Calculated properties

α-aluminum oxide (space group R3̄c), O vacancy adjacent to an Y-for-Al substitution (V(O)–Y(Al)), charge +1, spin 1/2, about C1 symmetry, nucleus: Al with 5 O at 1.82 to 1.95 Å, with the most spin
functional: PBEsol on HSE06 geometries
²⁷Al quadrupolar coupling constant: 3.53 MHz
net spin within the atom's Voronoi cell: 0.232 electrons

the reaction Ni(CH2CHCH2)2* → Ni(CH2CHCH2)(CH2CHCH)* + H* on Al/Ni-terminated NiAl(110) precovered with 12.8 Al per nm², 0.94 nm² cell
functional: harmonic transition-state theory on RPBE//rev-vdW-DF2
remark: the surface itself rearranges; may be too fast, as any rise to the separated fragments isn't counted
log10 k_fwd (s⁻¹) at 200 °C: 4.3
log10 k_fwd (s⁻¹) at 300 °C: 5.8
log10 k_fwd (s⁻¹) at 400 °C: 6.8
log10 of the probability of reaction per surface impingement from the gas at 300 °C: -5.0

gas-phase reaction Al(GeH3)Cl2 → AlCl2 + GeH3
functional: a collision-limit estimate on ωB97M(2)//PBE0-D3(BJ)
remark: not checked against measurements
upper-bound log10 k(p→∞) at 200 °C, with k in s⁻¹: -14.2
upper-bound log10 k(p→∞) at 300 °C, with k in s⁻¹: -8.6
upper-bound log10 k(p→∞) at 400 °C, with k in s⁻¹: -4.7

SiH(NMe2)3 adsorbed on Si0.5Ge0.5(100)-(2×1), with one Cl on each dimer atom, molecularly adsorbed at 0.82 per nm²
functional: rev-vdW-DF2//r²SCAN+rVV10
remark: not checked against measurements; the gap nearly closes, so it's sensitive to the cell and method; one random arrangement of the alloy
adsorption energy, defined as E(adsorbate/surface) − E(surface) − E(free adsorbate): -0.47 eV

AlN(0001) with co-adsorbed H on surrounding sites, reaction H2(g) + C2H5* → H* + C2H6(g) (exchange with a surface group; the molecule's H atom bonds to the surface group's C atom, and the rest of the molecule stays on the surface) at a surface Al atom, 75% H coverage of the top-layer atoms, H bonded to a neighbouring Al, lateral cell area 1.00 nm²
functional: rev-vdW-DF2//r²SCAN+rVV10
remark: not checked against measurements; a higher saddle may lie on the way
surface reaction barrier from the adsorbed reactant, E_act: 0.83 eV
apparent activation energy (TS relative to the separated reactants): 0.51 eV

cyclo[CH₂CH₂CH₂CH₂CH]* → cyclo[CH₂CH₂CH₂CHCH]* + H* on the Si-terminated (110) surface of Mo₅Si₃
functional: optB88-vdW//rev-vdW-DF2
remark: the same calculation in rev-vdW-DF2 missed its lab check
activation energy from the adsorbed reactant: 1.04 eV

Rh(CH₂CHCH₂)₂/Rh(100) adsorption system
functional: optB88-vdW//rev-vdW-DF2
remark: the same calculation in rev-vdW-DF2 missed its lab check
formation energy with Rh(s), CH₄(g) and H₂(g) as reference states: 4.05 eV

S at the coincidence interface of Cu(111) with Mo(110), one solute atom per 1.11 nm², matched at 10:8 surface cells, rotated by 5.3°, Mo strained by 0.3% and -1.7%
functional: r2SCAN
remark: this method missed its lab check; an idealized interface, with no sites tried inside the Mo; the conductor would break within itself first
solute-induced change in the work of separation per solute atom in the Rice-Wang model, solute on the Mo side after fracture (negative = embrittling): -3.23 eV
ΔW_sep (solute on the Mo fracture surface): -0.47 J m-2

gas-phase dissociative electron attachment e⁻ + Co(EtCp)(OH) → Co(OH) + EtCp⁻
functional: B2GP-PLYP-D3(BJ)//ωB97X-D3(BJ)
remark: not checked against measurements
0 K thermochemical threshold energy: 1.93 eV

hydroxylated monoclinic HfO₂(1̄11) surface bearing 2.3 terminal OH and 2.3 bridging OH per nm², reaction O-H* + NbF5 → O-NbF4* + HF (first ligand exchange), cell area 1.31 nm²
functional: r²SCAN+rVV10
vacuum-referenced highest occupied level of the unreacted slab: -7.02 eV
pre-reaction slab LUMO (vs. vacuum): -2.18 eV
change in outward dipole moment per cell from the initial surface to the transition state: -0.50 e Å

heavily V-doped ZnO (P6₃mc) at a doping level of 5.9×10²⁰ cm⁻³ (1.39% of Zn replaced), periodic dopants in charge state q = 0, undoped lattice parameters from r2SCAN, w/o SOC
functional: r2SCAN
remark: not checked against measurements
shift of the valence band maximum on doping, referenced to the host atomic cores: -0.027 eV
Bloch character retained by the valence band edge: 95 %
V character at the top of the valence band: 0.1 %
E_v(minority spin) − E_v(majority spin): 0.002 eV
ΔE_CBM (doped minus undoped, host cores aligned): -0.001 eV
Bloch spectral weight of the CB edge: 100 %

interstitial H near the HfO₂/In-terminated InP(001) interface, 0.5 Å into the amorphous HfO2 from interface 2, the lower cation-terminated (001) face of InP against HfO2, bonded to 1 H at charge +1, bonded to 1 Hf + 1 In at charge -1, Fermi level at the VBM of InP, against H2 molecules
functional: HISS
remark: one site in one model; not checked against measurements
formation energy of the defect with charge q = -1: 2.03 eV

iridium (space group Fm3̄m), (111) cleavage through a layer of substitutional Ca on Ir sites, 1 Ca per 4 primitive in-plane unit cells (planar density 3.91 × 10¹⁴ cm⁻²), electrically neutral cell, fracture plane between layers initially 2.22 Å apart
functional: r²SCAN+rVV10 on r²SCAN geometries
remark: not checked against measurements
W_sep(with Ca) − W_sep(pure) per Ca atom for rigid cleavage: -0.67 eV
critical stress σ_c for rigid cleavage, estimated at the r²SCAN peak-stress opening: 39.4 GPa
estimated change in peak cohesive stress (σ_max − σ_max,pure)/σ_max,pure at the r2SCAN peak-traction opening: -12.6 %

gas-phase reaction SiHCl₂NH₂ + NH₃ → SiHCl(NH₂)₂ + HCl
functional: transition-state theory with Eckart tunneling on ωB97M-V//ωB97X-D3(BJ)
remark: this method missed its lab check on rates
log10 per-collision reaction probability (HPL, 100 °C): -8.1
log10 per-collision reaction probability (HPL, 200 °C): -7.5
log10 per-collision reaction probability (HPL, 300 °C): -7.1
log10 per-collision reaction probability (HPL, 400 °C): -6.7

gas-phase reaction MoO2(acac)2 + cyclo[NHSiH2NHSiH2] → MoO(cyclo[NSiH2NHSiH2])(acac)2(OH), second reactant: a molecular model of a silazane ring of two Si; surface modeled: silicon nitride; acac: acetylacetonate
functional: r²SCAN-D4//ωB97X-D3(BJ) (ωB97X-V for some structures)
remark: not checked against measurements; a structure keeps a stray imaginary mode
ΔH of reaction at 298 K: 7.1 kJ/mol

a stack of MoSe2, MoSe2 and WSe2 (bottom to top) in AbA CaC BcB stacking, sites lettered from the bottom, anions in capitals, strained to a common lattice
functional: optB86b-vdW
remark: not checked against measurements; sensitive to the choice of valence shells
per-interface interlayer cohesive energy: 24.95 meV/Å²

the aqueous cleavage of the Si-N bond of Si(NH2)(OH)2-NH2 (a cluster model of silicon nitride) by HF2⁻ with NH4⁺, 3 further explicit waters, etchant at 1 mol/L, its parts already together, associative path
functional: LC-ωPBE-D3(BJ)/SMD//B3LYP-D4
remark: this method missed its lab check
Gibbs free energy of the reactant complex relative to the separated reactants at 25 °C: 0.1 kJ/mol
ΔG of TS1 for Si-F bond formation at 25 °C with respect to the separate reactants: 23.9 kJ/mol
ΔG(INT) vs. separated reactants (adduct, 25 °C): -35.7 kJ/mol
G(TS2) − G(separated reactants) for the Si–N bond-breaking step at 25 °C: -13.0 kJ/mol
relative free energy of the product complex (PC) at 25 °C, with the sum of the isolated reactants set to zero: -40.0 kJ/mol

wurtzite gallium nitride (space group P6₃mc), F interstitial defect adjacent to a B-for-Ga substitution (Fᵢ–B(Ga)), charge 0, C1 but nearly Cs symmetry, local vibrational mode: the 6th highest of 7, in a phonon gap
functional: r2SCAN
remark: its lab check passed, but had no case like this
change in harmonic wavenumber when the defect's boron-11 atom is replaced by boron-10: 3.4 1/cm
change in harmonic vibrational frequency upon ¹⁵N labeling of one ¹⁴N located 1.63 Å from the B of the defect: -5.5 1/cm

amorphous InGaO_x (In/Ga = 1/2), O atom (bonded to 3 Ga at 1.85 to 2.10 Å), pristine, quenched model 7
functional: HSE06 on r²SCAN geometries
remark: such values missed their lab check; a learned potential made the glass
¹⁷O NMR quadrupolar coupling parameter C_Q: 5.00 MHz

N₂H₄* → NH₂NH* + H* on Ru(0001) precovered with 1.3 cod nm⁻², 1.59 nm² cell, cod: 1,5-cyclooctadiene
functional: harmonic transition-state theory on optB88-vdW//rev-vdW-DF2
remark: the same calculation in rev-vdW-DF2 missed its lab check on clean surfaces' barriers
log10 k_fwd (s⁻¹) at 200 °C: 6.7
log10 k_fwd (s⁻¹) at 300 °C: 7.9
log10 k_fwd (s⁻¹) at 400 °C: 8.7
log10 k_b (s⁻¹ per site, unit coverages) at 300 °C: -0.1

clean p(2×2)-reconstructed Ge(100) surface with asymmetric dimers, band of the N-C stretch of CH2 bonded to C and N (2 modes per cell) at the reacting site after the step Hf(NEtMe)4 → Hf(NEtMe)3* + NEtMe*, 1.3 nm² surface cell
functional: PBEsol
remark: not checked against measurements; another conformer than in r2SCAN+rVV10; the product may have lower forms
out-of-plane IR intensity per cell: 3.6 km/mol

V_Se with an added O in the near-interface region of amorphous Al₂O₃ on a WSe₂ monolayer, located in the single layer of WSe₂, 1.6 Å off interface #1
functional: HSE06+D3(BJ)
remark: one site in one model; shallow levels aren't counted; includes a wider rearrangement of the stack
stable defect charge at E_F = E_V of 1L-WSe₂: 0.00 e
net charge of the most stable defect state when the Fermi level is aligned with the CBM of the WSe₂ monolayer: -2 e

β-Ga2O3 (space group C2/m), F on O's site next to Fe on Ga's site, in its lowest form at each charge
functional: r2SCAN
remark: the supercell may bias an open shell's anisotropy; not checked against measurements
minimum principal component of the elastic dipole tensor for q = 0 (positive = expansive): 4.5 eV
middle principal value of the elastic dipole tensor P_ij at q = 0 (positive = expands the crystal): 5.3 eV
elastic dipole tensor, max. principal value (q = 0, > 0 for expansion): 8.2 eV

Si dangling bond backed by C_2O in the interface region of SiO₂ on the 3C-SiC(001) substrate, 0.8 Å into the 3C-SiC from interface 2
functional: TASK
remark: one site in one model; the same calculation in HSE06 failed its lab check
U_eff = E(q+1) + E(q−1) − 2E(q) at q = 0: 1.08 eV